Simulation summary

Crystal, Space group, Method, Remark, Result
BiTeSe₃, No. 11, HSE06 + SOC, -, 300 K undoped thermopower along the axis of third-highest σ -8 uV/K
lanthanum sesquisulfide (La₂S₃), No. 62, r2SCAN + SOC, "The undoped crystal's own electrons and holes change the coefficient by 10 μV/K or more up to 10¹⁸ per cm³ at 900 K, and the second set's often at heavier doping and lower temperature too. Those values hang on the gap, and on giving electrons and holes the same relaxation time. r2SCAN usually makes a gap too narrow. HSE06 gives these bands a gap of 1.68 eV", "intrinsic a-axis thermopower at 600 K -514 uV/K; b-axis Seebeck coefficient αb (undoped, T = 600 K) -701 uV/K; undoped thermopower at 600 K with ∇T along c -538 uV/K"
Ta₂MgN₄, No. 63, HSE06 + SOC, -, "S (undoped, 600 K) 47 uV/K"
Al₂GaCu₃Se₆, No. 5, HSE06 + SOC, -, "S (undoped, 900 K) -705 uV/K"
antimony sulfide (Sb₂S₃), No. 12, r2SCAN + SOC, "The undoped crystal's own electrons and holes change the coefficient by 10 μV/K or more up to 10¹⁸ per cm³ at 900 K, and the second set's often at heavier doping and lower temperature too. Those values hang on the gap, and on giving electrons and holes the same relaxation time. r2SCAN usually makes a gap too narrow. HSE06 gives these bands a gap of 1.69 eV", "thermopower S (undoped, best-conducting direction, 600 K) -590 uV/K; S (undoped, second-best conducting axis, 600 K) -958 uV/K; 600 K undoped thermopower along the axis of third-highest σ -107 uV/K"
ZrP₂S₆, No. 84, r2SCAN + SOC, -, "S (undoped, 900 K) 55 uV/K"
Ca2Sc2Si2O, I4/mmm, HSE06 + SOC, -, intrinsic a-axis thermopower at 300 K -66 uV/K; intrinsic a-axis thermopower at 600 K -38 uV/K; intrinsic a-axis thermopower at 900 K -21 uV/K; undoped thermopower at 300 K with ∇T along c 78 uV/K; undoped thermopower at 600 K with ∇T along c 106 uV/K; undoped thermopower at 900 K with ∇T along c 117 uV/K
AgP₃S₆, No. 13, r2SCAN + SOC, -, "thermopower S (undoped, best-conducting direction, 900 K) 63 uV/K"
SrAg4Sb2, R-3m, HSE06 + SOC, -, intrinsic a-axis thermopower at 300 K -2 uV/K
MgTiN2, R-3m, r2SCAN + SOC, "The undoped crystal's own electrons and holes change the coefficient by 10 μV/K or more up to 10¹⁸ per cm³ at 600 K and up to 10¹⁹ at 900 K, and the second set's often at heavier doping and lower temperature too. Those values hang on the gap, and on giving electrons and holes the same relaxation time. r2SCAN usually makes a gap too narrow. HSE06 gives these bands a gap of 1.27 eV", "S (undoped, 300 K) -48 uV/K"
SrSnP, P4/nmm, HSE06 + SOC, -, "S (undoped, 600 K) -4 uV/K; S (undoped, 900 K) -7 uV/K"
ordered Na₀.₅Li₁.₅Si₃, No. 62, r2SCAN + SOC, "The undoped crystal's own electrons and holes change the coefficient by 10 μV/K or more up to 10¹⁸ per cm³ at 300 K, up to 10¹⁹ at 600 K and up to 10²⁰ at 900 K, and the second set's often at heavier doping and lower temperature too. Those values hang on the gap, and on giving electrons and holes the same relaxation time. r2SCAN usually makes a gap too narrow. HSE06 gives these bands a gap of 0.47 eV", "S (undoped, 600 K) 24 uV/K; S (undoped, 900 K) 8 uV/K"
thorium diselenide (ThSe₂), No. 62, r2SCAN + SOC, "The undoped crystal's own electrons and holes change the coefficient by 10 μV/K or more up to 10¹⁸ per cm³ at 900 K, and the second set's often at heavier doping and lower temperature too. Those values hang on the gap, and on giving electrons and holes the same relaxation time. r2SCAN usually makes a gap too narrow. HSE06 gives these bands a gap of 1.03 eV", intrinsic a-axis thermopower at 600 K -20 uV/K; intrinsic a-axis thermopower at 900 K 14 uV/K; undoped thermopower at 900 K with ∇T along c 8 uV/K
TcP3, Pnma, r2SCAN + SOC, "The undoped crystal's own electrons and holes change the coefficient by 10 μV/K or more up to 10¹⁹ per cm³ at 600 K and up to 10²⁰ at 900 K, and the second set's often at heavier doping and lower temperature too. Those values, of which some even have their sign reversed, hang on the gap, and on giving electrons and holes the same relaxation time. r2SCAN usually makes a gap too narrow. HSE06 gives these bands a gap of 0.90 eV", intrinsic a-axis thermopower at 600 K 45 uV/K
Li8Pb3, R-3m, HSE06 + SOC, -, intrinsic a-axis thermopower at 300 K 2 uV/K; intrinsic a-axis thermopower at 600 K 5 uV/K
Sn₂CaSrTe₄, No. 10, r2SCAN + SOC, -, "S (undoped, 600 K) -28 uV/K"
ordered Na₀.₅Li₂.₅Sn₂, No. 160, HSE06 + SOC, -, undoped thermopower at 300 K with ∇T along c -5 uV/K; undoped thermopower at 600 K with ∇T along c -3 uV/K; undoped thermopower at 900 K with ∇T along c 2 uV/K
Rh₂Se₃, No. 60, r2SCAN + SOC, "The undoped crystal's own electrons and holes change the coefficient by 10 μV/K or more up to 10²⁰ per cm³ at 300 K, up to 10²⁰ at 600 K and up to 10²¹ at 900 K, and the second set's often at heavier doping and lower temperature too. Those values, of which some even have their sign reversed, hang on the overlap, and on giving electrons and holes the same relaxation time. r2SCAN can close a real gap", undoped thermopower at 900 K with ∇T along c -9 uV/K
GeIr₂Se₅, No. 10, HSE06 + SOC, -, "thermopower S (undoped, best-conducting direction, 600 K) -470 uV/K; S (undoped, second-best conducting axis, 600 K) -495 uV/K; 600 K undoped thermopower along the axis of third-highest σ 1066 uV/K"
BaSrCu2S2F2, P4mm, r2SCAN + SOC, -, "S (undoped, 900 K) -638 uV/K"
BiBa₄SbO, No. 107, r2SCAN + SOC, "The undoped crystal's own electrons and holes change the coefficient by 10 μV/K or more up to 10¹⁹ per cm³ at 900 K, and the second set's often at heavier doping and lower temperature too. Those values hang on the gap, and on giving electrons and holes the same relaxation time. r2SCAN usually makes a gap too narrow. HSE06 gives these bands a gap of 0.70 eV", "S (undoped, 300 K) -6 uV/K"
MgOs3B4, Cmcm, r2SCAN + SOC, "The undoped crystal's own electrons and holes change the coefficient by 10 μV/K or more up to 10²¹ per cm³ at 300 K, up to 10²¹ at 600 K and up to 10²¹ at 900 K, and the second set's often at heavier doping and lower temperature too. Those values, of which some even have their sign reversed, hang on the overlap, and on giving electrons and holes the same relaxation time. r2SCAN can close a real gap. HSE06 gives these bands no gap", undoped thermopower at 900 K with ∇T along c 3 uV/K
ordered ZnTe₀.₈Se₀.₂, No. 156, r2SCAN + SOC, "The undoped crystal's own electrons and holes change the coefficient by 10 μV/K or more up to 10¹⁸ per cm³ at 900 K, and the second set's often at heavier doping and lower temperature too. Those values hang on the gap, and on giving electrons and holes the same relaxation time. r2SCAN usually makes a gap too narrow. HSE06 gives these bands a gap of 1.22 eV", undoped thermopower at 600 K with ∇T along c -674 uV/K; undoped thermopower at 900 K with ∇T along c -360 uV/K
indium monosulfide (InS), No. 160, r2SCAN + SOC, -, intrinsic a-axis thermopower at 600 K -892 uV/K; undoped thermopower at 600 K with ∇T along c 31 uV/K